Cu in Fm-3m, C_i–S_Cu defect pair, 108-site supercell, 3.43 Å apart, sharing no host neighbours, C beside 6 Cu by RPBE on rescaled r2SCAN geometries (remark: not checked against measurements) => Eb (positive if bound) 0.110 eV
amorphous In-Ga-Zn-O (In:Ga:Zn = 3:1:2), O atom (neighbours Ga at 1.84 Å (which has 5 O), Zn at 1.93 Å (4 O), In at 2.12 Å (6 O); 2.38 Å from the defect) at interstitial H (charge 0; as H on metal; nearest metals Zn at 1.7 Å, Zn at 1.9 Å, In at 2.7 Å, Ga at 3.1 Å and In at 3.3 Å) by HSE06 on r2SCAN geometries (remark: a learned potential made the glass; the structure isn't a minimum in HSE06; this form is never the stable one in HSE06) => ¹⁷O isotropic hyperfine coupling constant -19.5 MHz, principal ¹⁷O HFCC (smallest in magnitude) -2.3 MHz, intermediate-magnitude principal value of the ¹⁷O hyperfine tensor -2.4 MHz, largest-magnitude principal value of the ¹⁷O hyperfine tensor -53.6 MHz
wurtzite AlN in P63mc, Si_Al-N_i, in its lowest form at each charge by HSE06 (remark: not checked against measurements) => algebraically smallest eigenvalue of Pij, the elastic dipole tensor, in the +1 charge state with EF at the valence-band edge (positive if the crystal expands) 1.6 eV, intermediate principal double-force moment of the defect (elastic dipole, positive = expansive), charge +1, Fermi level at the top of the valence band 7.4 eV, highest principal component of the elastic dipole tensor, P_max (charge state +1, Fermi level at the valence band maximum, positive for expansion of the host) 19.7 eV
reaction of HF with InCl2(H2O)–SbH2 (model compound for InSb) that cleaves the In–Sb linkage in aqueous solution, 3 further explicit waters, etchant at 1 mol/L, a path on which the metal first binds the new group by PBE0-D3(BJ)/SMD//B3LYP-D4 (remark: this method missed its lab check; the vibrations don't confirm a saddle; includes the metal's uptake of water; the metal may hold too few waters) => ΔG(separated reactants → In-Sb cleavage TS3) at 25 °C 71.0 kJ/mol
amorphous InGaZnO4 of low density (5.24 g/cm³), O atom (bonded to 1 In and 2 Ga; 3.30 Å from the defect) at an O vacancy holding one H (charge -1; as H on metal; the missing O was bonded to 1 Ga and 2 Zn; nearest metals Zn at 1.3 Å, Zn at 1.6 Å, Ga at 1.7 Å, In at 3.1 Å and Zn at 3.5 Å) by r²SCAN (remark: such values missed their lab check; a learned potential made the glass; metals trap two of the electrons, and in HSE06 such forms are almost never as stable as charge +1) => nuclear quadrupole coupling constant C_Q of ¹⁷O 4.42 MHz, asymmetry parameter η of the electric field gradient tensor 0.64
Si dangling bond with two Si and one O back bonds near the Si(001)/SiO2 interface, 1.2 Å into the Si from interface 1, total charge 0, reaction: Si• + HF → Si-F + H by r2SCAN + transition-state theory with a kT/h prefactor (remark: one path at one site in one model; the released atom ends up bonded, not free; more than one step, with one saddle converged; not checked against measurements) => log10(kf/s⁻¹) with zero-point energy correction at 125 °C 4.5, log10(kf/s⁻¹) with zero-point energy correction at 400 °C 8.2, log10 k_−1 (k_−1 in s⁻¹, reverse step, ZPE-corrected) at 125 °C -10.3, log10 k_−1 (k_−1 in s⁻¹, reverse step, ZPE-corrected) at 400 °C -0.6
gas-phase dissociative ionization e⁻ + InH2(tBu) → InH(tBu)⁺ + H + 2 e⁻ by r2SCAN-D4//ωB97X-D3(BJ) (remark: not checked against measurements) => thermochemical threshold at 0 K 8.88 eV
Ag solute at the (10-11)[1-210] STGB in hcp Ru, substituting for Ru, 7.6 solute atoms per nm² by r2SCAN + Landauer transport (remark: this method missed its lab check on pure metals' clean boundaries; may not be converged) => excess specific resistance relative to the clean boundary 0.383 fΩ m², resistance-area product 0.667 fΩ m², R̄ 52.0 %, ballistic Landauer conductance per unit area 0.7799 ×10¹⁵ S/m²
solution-phase reaction HF + Si(OH)2(CH2Cl)(OSiH3) → SiH3(OH) + SiF(OH)2(CH2Cl) (solvent: water), undissociated molecules at 1 mol/L in pure water, no explicit solvent by ωB97M-V/C-PCM//B3LYP-D4 (remark: checked against only a few measurements) => reaction Gibbs energy ΔrG at 25 °C -24.3 kJ/mol
α-Al2O3, Si_Al-H_i, in its lowest form at each charge by HSE06 (remark: the pair may not be bound; not checked against measurements) => (0/2+) defect level above the top of the valence band 5.05 eV, pressure coefficient of the (+2/0) transition level relative to the valence band maximum 16 meV/GPa, rate of change with pressure of EC − ET for the (+2/0) level 36 meV/GPa
Ga-Zn-O in the amorphous phase (Ga:Zn at. ratio 1:2), Ga atom (with a share of the trapped electrons; neighbours O at 1.88, 1.89 and 1.90 Å; nearest metal Ga at 2.56 Å; 1.6 Å from the defect) at an O vacancy (charge 0; the missing O was bonded to 2 Ga and 1 Zn; nearest metals Ga at 1.6 Å, Ga at 1.6 Å, Zn at 2.9 Å, Zn at 3.4 Å and Zn at 3.4 Å) by LAK on r2SCAN geometries (remark: such values missed their lab check; a learned potential made the glass; includes a lasting rearrangement of the glass) => gallium-71 quadrupolar coupling C_Q -14.2 MHz, asymmetry parameter η of the electric field gradient tensor 0.69
H2S adsorption complex on clean Mo(110), coverage 0.89 per nm², intact by RPBE (remark: the same calculation in r2SCAN+rVV10 missed its lab check; at best metastable, as a reacted form is lower in r2SCAN+rVV10) => adsorption energy, negative when adsorption is favourable -0.64 eV
gas-phase dissociative electron attachment e⁻ + AuMe(PF3) → Au(PF3)⁻ + CH3 by B2GP-PLYP-D3(BJ)//ωB97X-D3(BJ) (remark: not checked against measurements) => thermochemical threshold at 0 K 1.19 eV
the reaction Si2Cl6* → SiCl2SiCl3* + Cl* on Si-terminated C49-TiSi2(021) (axes a < c < b) by harmonic transition-state theory on optB88-vdW//rev-vdW-DF2 (remark: the same calculation in rev-vdW-DF2 missed its lab check on barriers) => 200 °C forward rate constant, log10(k/s⁻¹) 7.2, 300 °C forward rate constant, log10(k/s⁻¹) 8.1, 400 °C forward rate constant, log10(k/s⁻¹) 8.8, log10(k_rev/s⁻¹) at 300 °C, per site at unit coverages -1.8, log10 of the reaction probability per incident gas molecule at 300 °C -3.8
Hf-substituted anatase TiO2 (3 Hf on Ti sites per 8 formula units), one quasi-random cell, stress-free, space group P2, the ideal anatase cell's axes a ≤ b, single domain at 0 K and fixed strain by LDA (remark: the same calculation in r2SCAN+rVV10 missed its lab check) => large-signal permittivity along b over ±1 MV/cm 57.3, induced polarization ΔPb at 1 MV/cm (E ∥ b, polarity with the weaker response) 4.69 μC cm⁻², charged energy density for a b-axis field of 1 MV/cm with the dielectrically stiffer polarity 2.09 J/cm³, induced polarization along b at 1 MV/cm for the field polarity with the larger response 5.28 μC cm⁻², energy storage density at 1 MV/cm along b, in the softer direction 2.36 J/cm³
gas-phase reaction [Li(OiPr)]2 → 2 Li(OiPr) by ωB97M(2)//PBE0-D3(BJ) (remark: not checked against measurements) => ΔH_diss(298 K) 236.3 kJ/mol
gaseous RhCl3⁻, quartet, anion of: rhodium trichloride by ωB97X-D3(BJ) (remark: a ground state's spin is unsure) => Hirshfeld charge on Rh 0.36 e, partial charge per Cl atom (Hirshfeld) -0.45 e, Rh Hirshfeld spin population 2.41, Hirshfeld spin population per Cl atom 0.20
MgO in Fm-3m, Mn_Mg defect, neutral, 5 unpaired electrons, 1e20 defects/cm³ by PBEsol (partly with r2SCAN force constants) + T-matrix and Boltzmann transport (remark: the same calculation in r2SCAN missed its lab check; leaves out scattering by the defect's spin or reorientation) => LTC at room temperature with the defect modelled solely by its mass difference ΔM 47.3 W/mK, lattice thermal conductivity κL at room temperature including only the force-constant perturbation of the defect 52.1 W/mK
In-Zn-O in the amorphous phase (In:Zn at. ratio 1:1), In atom (bonded to 5 O; 2.86 Å from the defect) at interstitial H (charge -1; as a hydroxyl; nearest metals In at 2.7 Å, In at 2.7 Å, In at 2.9 Å, In at 3.1 Å and Zn at 3.1 Å) by r²SCAN (remark: such values missed their lab check, which had only other elements; a learned potential made the glass; it may ionize in a larger cell; metals trap two of the electrons, and in HSE06 such forms are almost never as stable as charge +1; includes a lasting rearrangement of the glass; the sign means little, as η is near 1) => ¹¹⁵In nuclear quadrupole coupling constant (C_Q) 130 MHz, asymmetry parameter η of the electric field gradient tensor 0.94
the product complex of the gas-phase ligand exchange Ti(N(CH3)2)4 + Si2H6 → TiH(N(CH3)2)3 + CH3N(CH3)SiH2SiH3, singlet by PW6B95-D3(BJ)//ωB97X-D3(BJ) (remark: not checked against measurements) => ΔH_298 with respect to the isolated reactants 15.2 kJ/mol
OsO2 in Pa-3, r2SCAN structure by LAK + Boltzmann transport with a constant mean free path (remark: the same calculation in r2SCAN missed its lab check) => apparent carrier concentration from the magnitude of the mean Hall coefficient at 295 K 1.06 ×10²² cm⁻³, μ_Hall/ℓ (T = 295 K, MFP ℓ in nm) 3.93 cm²/(V s)
α-cristobalite SiO2(101) with 4.9 F per nm², etch step (*O)SiF3 + CF4(g) → *OCF3 + SiF4(g) (CF4 breaking the last Si-O back bond; once the site has reacted with 2 HF), 1.63 nm² cell by rev-vdW-DF2//r2SCAN+rVV10 (remark: r2SCAN+rVV10 missed its lab check on barriers) => Ea (from the adsorbed state) 3.45 eV, ΔETS vs. isolated reactants 3.32 eV, backward barrier from the surface-bound products 3.54 eV, largest forward energy span between any two states of the reaction profile, including desorption 3.45 eV
TaN in P-6m2, freestanding 0.72 nm thick membrane with (0001) surface orientation, made, 5 atomic layers, both faces Ta-terminated, with 6.7 Cl atoms/nm² adsorbed in an ordered layer on the top face, 300 K, current along [11-20] by r²SCAN (remark: not checked against measurements; a slightly lower magnetic state may exist; the adsorbed atoms are so close that they probably repel and overlap) => ballistic conductance per unit width at E − EF = -0.2 eV 6.77 G₀/nm, ballistic conductance per unit width at E − EF = -0.1 eV 5.77 G₀/nm, ballistic conductance per unit width at E − EF = +0.1 eV 3.57 G₀/nm, ballistic conductance per unit width at E − EF = +0.2 eV 2.79 G₀/nm
Ti5Si3 in P63/mcm, r2SCAN structure by LAK + Boltzmann transport with a constant relaxation time (remark: the same calculation in r2SCAN missed its lab check on Hall coefficients for a constant mean free path) => ordinary Hall effect (OHE) coefficient in a weak a-axis magnetic field at 295 K (negative for electrons) 0.341 ×10⁻¹⁰ m³/C, ordinary weak-field Hall coefficient at 295 K with the field along the c axis (negative for electron-like carriers) 6.34 ×10⁻¹⁰ m³/C, 295 K ordinary Hall coeff. (low field, avg. over directions, − for electrons, + for holes) 2.34 ×10⁻¹⁰ m³/C